Ti-Pd-Cu-In compound TiPdCuIn in F-43m by DFT (PBEsol) -> E_form -0.39 eV/atom
TaW2S2Se4 in P3m1 by rev-vdW-DF2 -> E_form -0.58 eV/atom
Ru-Cu compound RuCu in Pm-3m by revTPSS (remark: doubtful: it includes the strain energy of another functional's geometry) -> E_form 0.46 eV/atom
SiSeS in P-4m2 by rev-vdW-DF2 -> elastic stiffness constant C33 29.38 GPa, elastic stiffness constant C44 12.04 GPa, Voigt-Reuss-Hill Poisson ratio ν_VRH 0.275